Formula	Symmetry	System	Functional	Remark	Result
3C-SiC	F-43m	Sc on Si's site, charge -1, no free-carrier scattering, 1e20 defects/cm³	HSE06 (partly with r²SCAN force constants) + T-matrix and Boltzmann transport	the same calculation in r2SCAN missed its lab check on dopants that give free carriers; may not be converged in the phonon mesh; from a small supercell, whose images affect the defect strongly	lattice thermal conductivity κL at 300 K in the mass-only approximation for defect scattering 407 W/(m K)
m-Hf₀.₅Zr₀.₅O₂ (010) slab in vacuum (P21/c, 6 cation layers)	-	alternating Hf and Zr planes, 3 H₂O adsorbed per 27 Å² cell on each surface	r²SCAN+rVV10	not checked against measurements	tensile surface stress along the 5.11 Å in-plane lattice vector (compression negative) -1.12 N/m; surface stress in the in-plane direction orthogonal to the 5.11 Å edge of the surface cell (positive values tensile) -1.20 N/m; magnitude of the surface stress fxy (x along the 5.11 Å cell edge) 0.62 N/m
a-InGaZnO (In:Ga:Zn = 3:1:1)	-	O atom (of a hydroxyl; neighbours Zn at 1.99 Å (which has 4 O), In at 2.13 Å (5 O), Zn at 2.41 Å (5 O); H at 1.000 Å; 1.0 Å from the defect) at interstitial H (charge +1; as a hydroxyl; nearest metals Zn at 2.4 Å, Zn at 2.4 Å, In at 2.6 Å, Zn at 2.8 Å and Zn at 2.9 Å)	LAK on r²SCAN geometries	such values missed their lab check; a learned potential made the glass; the sign means little, as η is near 1	oxygen-17 quadrupolar coupling C_Q -4.00 MHz; electric field gradient asymmetry parameter 0.94
amorphous indium zinc oxide with an atomic In:Zn ratio of 1:5	-	O atom (bonded to 1 In and 3 Zn; 3.73 Å from the defect) at interstitial H (charge +1; as a hydroxyl; nearest metals Zn at 2.3 Å, Zn at 2.4 Å, Zn at 2.4 Å, Zn at 2.5 Å and Zn at 2.9 Å)	HSE06 on r²SCAN geometries	such values missed their lab check; a learned potential made the glass; includes a lasting rearrangement of the glass	oxygen-17 quadrupolar coupling C_Q -2.29 MHz
amorphous In-Ga-Zn oxide (In:Ga:Zn = 1:3:2)	-	O atom (bonded to 1 In, 1 Ga and 1 Zn at 1.80 to 2.19 Å), defect-free, quenched sample 2	r²SCAN with semicore states	such values missed their lab check; a learned potential made the glass	oxygen-17 quadrupolar coupling C_Q 5.21 MHz
t-phase Hf₀.₅Zr₀.₅O₂ (P42/nmc) with 18.8% Er (cation-site basis) and 4.69% compensating O vacancies (O-site basis)	-	zero stress, one Hf₁₃Zr₁₃Er₆O₆₁ special quasirandom structure (SQS)	r²SCAN+rVV10	the tetragonal cell is distorted, and is tetragonal only on average; nearer to cubic than to tetragonal	effective number of nearest neighbors of Er 7.3; average bond distance of Er to its bonded neighbors 2.314 Å; effective number of nearest neighbors of Hf 6.8; average bond distance of Hf to its bonded neighbors 2.137 Å; effective number of nearest neighbors of Zr 6.8; average bond distance of Zr to its bonded neighbors 2.156 Å
bare Mo(110) versus amorphous TiO2 with 4.1 OH per nm²	-	initial uptake of MoCl5 after the inhibitor pyridine (100 Pa; a full layer wherever it stays), precursor at 10 Pa	transition-state theory on optB88-vdW//r²SCAN+rVV10 (no better than guessing on published processes)	r2SCAN+rVV10 missed its lab check on sticking probabilities; first steps on ideal surfaces, not a film's selectivity; one patch of a glass that a learned potential made; this approach missed its lab check on selectivity; uptake on Mo(110) may be too high	log10 of the uptake selectivity for Mo(110) over TiO₂ (ratio of rates) at 250 °C 0.0
the gas-phase reaction Ni(Me-amd)2 → NiH(Me-amd) + CH3NC(CH3)NCH2	-	Me-amd: N,N'-dimethylacetamidinate	r²SCAN-D4//PBE0-D3(BJ)	not checked against measurements; a ground state's spin is unsure	enthalpy of reaction at 298 K 284.0 kJ/mol
Σ3 (33-1)/(1 1 13)[1-10] asymmetric tilt grain boundary in fcc Cu	-	-	DFT (r2SCAN)	this method missed its lab check	grain boundary energy 0.575 J m-2; excess volume per area, ΔV/A 0.12 Å
amorphous InGaZnO4	-	reaction Ga-O + H2 → Ga-H + H-O of one molecule with one Ga-O bond, at one 1.84 Å bond picked for a low product, with the attacked Ga bonded to 4 O, and the leaving O to 2 Ga and 1 Zn at angles of 89° and 96° to the bond	transition-state theory on r²SCAN+rVV10	not checked against measurements; a learned potential made the glass; may be several orders of magnitude too high; the search is unsure in glasses with a metal; reducing the cations instead may be far more favourable; leaves out any barrier to the bond's final parting; no tunnelling or back reaction	log₁₀ k (k in s⁻¹, from the reactant complex, 25 °C) 3.3; log10 of the reaction rate per bond in s⁻¹ at 25 °C, in equilibrium with the gas at 1 bar -20.7
corundum (Al₂O₃)	-	defect pair of a substitutional C impurity at the Al site and a substitutional C impurity at the O site, charge -1, C1 symmetry, local vibrational mode: the 3rd highest of 3	PBEsol at r²SCAN's lattice	its lab check passed, but had no case like this; may lie within the host's longitudinal optical band	harmonic vibrational wavenumber 905 cm^-1
perovskite-phase SrTiO₃ with 1 scandium and 1 tantalum co-substituted for titanium in every 8 formula units	-	zero-stress geometry with Cm symmetry, lowest-energy atomic arrangement found, axes chosen so that apc ≤ bpc ≤ cpc	DFT (LDA)	the same calculation in PBEsol on the r2SCAN+rVV10 structure missed its lab check; functionals give different space groups	electronic contribution to the permittivity along a 5.73; ε∞ (E ∥ b) 5.87; optical dielectric constant along the c axis 5.87
a-InGaZnO (In:Ga:Zn = 1:1:4)	-	Ga atom (with a share of the trapped electrons; neighbours O at 1.81, 1.87 and 1.88 Å; nearest metal Ga at 2.71 Å; 1.64 Å from the defect) at an O vacancy (charge 0; the missing O was bonded to 2 Ga and 1 Zn; nearest metals Ga at 1.4 Å, Ga at 1.6 Å, Zn at 1.7 Å, Ga at 3.1 Å and Ga at 3.5 Å)	r²SCAN ΔSCF	not checked against measurements; a learned potential made the glass	gallium 2p core-level binding energy minus its mean value in the film without defects -0.22 eV
alpha-quartz SiO₂	-	substitutional Pd impurity at the Si site, total spin moment of 1 μB in the -1 charge state and 0 μB in the -2 charge state, with a metastable structure in the -2 charge state	hybrid DFT (HSE06)	a lower electronic state was found; a lower state was found; such values missed their lab check	reorganization energy in charge state -1, from the optimized geometry of charge state -2 1.26 eV; reorganization energy in charge state -2, from the optimized geometry of charge state -1 1.31 eV
the gas-phase reaction Zr(MeCp)(NMe2)3 → Zr(MeCp)(NMe2)2 + NMe2	-	-	ωB97M-V//PBE0-D3(BJ)	not checked against measurements	bond dissociation enthalpy (BDE) at 298 K 346.3 kJ/mol; free energy change ΔG for the reaction at 298 K, 1 bar 287 kJ/mol; free energy change ΔG for the reaction at 500 K, 1 bar 247 kJ/mol; free energy change ΔG for the reaction at 700 K, 1 bar 208 kJ/mol
Ru(OH)F₄ adsorbed on the Ru (0001) facet	-	-	rev-vdW-DF2	this method missed its lab check	ΔEf [Ru(s), HF(g), H₂O(g), H₂(g) reference] -0.35 eV
a-InGaZnO (In:Ga:Zn = 2:1:2)	-	In atom (neighbours O at 2.08, 2.13, 2.14, 2.14 and 2.16 Å; nearest metal Ga at 3.12 Å; 4.3 Å from the defect) at an O vacancy (charge +1; the missing O was bonded to 1 In and 2 Ga; nearest metals Ga at 1.6 Å, Ga at 2.0 Å, In at 2.5 Å, Zn at 3.4 Å and Zn at 3.5 Å)	LAK on r²SCAN geometries	a learned potential made the glass; the structure isn't a minimum in HSE06; it may ionize in a larger cell; this form is never the stable one in HSE06	integrated s spin density within the atom's PAW sphere 0.002 electrons; on-site p spin magnetisation within the PAW radius 0.001 electrons; spin-up minus spin-down d occupation in the atom's PAW sphere 0.000 electrons
the gas-phase dissociative ionization e⁻ + B(CF3)2 → B(CF3)⁺ + CF3 + 2 e⁻	-	-	PBE0-D3(BJ)//ωB97X-D3(BJ)	not checked against measurements	0 K thermochemical threshold energy 13.36 eV
aqueous Si–O scission in a Si(OH)F₂-OSiH₃ cluster used to model SiO₂ (H2O as the attacking species, H₂PO₄⁻ as the assisting anion)	-	explicit solvation by 3 further H2O, 1 mol dm⁻³ etchant, by an associative mechanism	r²SCAN-D4/SMD//B3LYP-D4	this method missed its lab check; the change with temperature is unreliable	log10 of the Eyring rate constant per bond (s⁻¹) at 80 °C and 1 M etchant 6.6; log10 of the Eyring rate constant per bond (s⁻¹) at 160 °C and 1 M etchant 6.0
diamond-cubic Ge	Fd-3m	interstitial Al	DFT (r2SCAN)	-	Q_Bader(Al), q = +1 1.20 e
clean W(110) surface	-	reaction Zr(NMe2)4 → Zr(NMe2)3* + NMe2* (Zr(NMe2)4 = tetrakis(dimethylamido)zirconium) at a full inhibitor layer of acetylacetone (enol) (bound by Hacac → C5H7O2* + ½ H2; 2.7 per nm²), 1.48 nm² slab cell, gas phase at 10 Pa	transition-state theory on r²SCAN+rVV10	not checked against measurements; from a constrained structure, not a true saddle; the inhibitors move aside, over an unknown barrier; with estimated vibrations	log10 of the attempt frequency for reaction from the adsorbed state in s⁻¹ at 250 °C 8.4; log k (base 10, k in s⁻¹) for the surface reaction from the adsorbed state at 250 °C -11.8
gas-phase dissociation ZnHMe⁺ → ZnMe + H⁺	-	-	ωB97M-V//ωB97X-D3(BJ)	not checked against measurements	energy change on dissociation at 0 K 7.36 eV
D022 Al3Hf(112) with one adsorbed Cl atom per cell	-	periodic surface cell of 116 Å²	PBEsol+SOC + Boltzmann transport	the same calculation in r2SCAN missed its lab check on pure metals	non-specularity 1 − p of electron scattering (0 if specular) 0.856; resistivity increase due to surface scattering times film thickness, per surface, for thick films, averaged over the direction of current flow 22.89 μΩ cm nm; one surface's contribution to (ρ − ρ0)d in a thick film with current along [11-1] 27.55 μΩ cm nm; one surface's contribution to (ρ − ρ0)d in a thick film with current along [1-10] 18.23 μΩ cm nm; effective diffuse-scattering area per defect 16.0 Å²; increase in ρt over the clean surface, normalized to 1 defect per nm² 4.28 μΩ cm nm
isolated slab with 6 metal-atom layers built from bulk ferroelectric Pca21 ZrO₂ in the (001) orientation	-	polar direction c, strained -3% along both in-plane directions, compensating ions added per 25 Å² cell: 1 OH⁻ on the positive side, 1 H⁺ on the negative side	one-shot HSE06 on r²SCAN+rVV10 orbitals and geometries	not checked against measurements; rough, as the bare film leaves this phase	total-energy change per pair of compensating surface charges, relative to the bare film, with H₂O consumed (negative if favored) -0.088 eV
gas-phase dissociative ionization e⁻ + Ru(allyl)Br → Ru(allyl)⁺ + Br + 2 e⁻	-	-	B2GP-PLYP-D3(BJ)//ωB97X-D3(BJ)	not checked against measurements	0 K thermochemical threshold energy 10.22 eV
amorphous HfO₂ with 6.7 OH per 100 Å² of surface	-	reaction [C2H5O]* + HfI4 → I* + [C2H5O]HfI3 at a full inhibitor layer of ethanol (bound by EtOH + OH* → C2H5O* + H2O; 5.9 per nm²), in-plane cell area 1.19 nm²	rev-vdW-DF2//r²SCAN+rVV10	not checked against measurements; one patch of a glass that a learned potential made; other bonds change too	E(separated products) − E(separated reactants) 0.07 eV
α-Ga2O3	R-3c	B on O's site	hybrid DFT (HSE06)	an unsure finite-size correction; the host's gap may be too narrow	ε(5+/3+) − Ev 2.08 eV; Ec − ε(5+/3+) 2.56 eV
monoclinic As₂Te₃	-	substitutional I impurity at the Te site, Wyckoff position 4i, 3-fold coordinated by As, average bond length 2.82 Å	r²SCAN+rVV10	-	minimum I–As interatomic distance in charge state +1 2.72 Å; off-center displacement of I (charge state +1) 0.08 Å; minimum I–As interatomic distance in charge state -1 3.05 Å; off-center displacement of I (charge state -1) 0.12 Å
beta-Si₃N₄ (0001) with 6.0 OH and 6.0 NH groups per nm²	-	reaction O-H* + Ru(EtCp)(NC4H4) → O-Ru(EtCp)* + pyrrole (Ru(EtCp)(NC4H4) = (ethylcyclopentadienyl)(pyrrolyl)ruthenium), 1.50 nm² slab cell, gas phase at 10 Pa	transition-state theory on r²SCAN+rVV10	not checked against measurements; the slab has a lower form	Arrhenius activation energy for product desorption into the gas phase at 250 °C 1.06 eV; log10 of the product desorption prefactor in s⁻¹ (250 °C) 17.6; log10[k_des(product) (s⁻¹)] at 250 °C 7.4
elementary step CH₃C(O)CC(CH₃)O* + * → CH₃C(O)CC(CH₂)O* + H* on Ir(211)	-	-	harmonic transition-state theory on optB88-vdW//rev-vdW-DF2	the same calculation in rev-vdW-DF2 missed its lab check on barriers; the barrier may be too low, as DFT didn't follow the whole path	log10 of the rate constant of the forward reaction in s⁻¹ at 200 °C 4.2; log10 of the rate constant of the forward reaction in s⁻¹ at 300 °C 5.6; log10 of the rate constant of the forward reaction in s⁻¹ at 400 °C 6.6; base-10 logarithm of the per-site reverse rate constant in s⁻¹ at 300 °C and unit coverages 4.9
reaction SOI₂(g) → SI₂(g) + O(g)	-	-	r²SCAN-D4//ωB97X-D3(BJ)	not checked against measurements	BDE(0 K) 4.23 eV
Rh	Fm-3m	unsupported 0.76-nm-thick nanosheet with (100) faces, made, slab of 4 atomic layers, ordered O adlayer (6.9 atoms/nm²) on the top surface	RPBE on rescaled r²SCAN geometries	not checked against measurements	energy of adsorption per oxygen atom from 1/2 O₂, negative when bound, neglecting zero-point vibrations -1.60 eV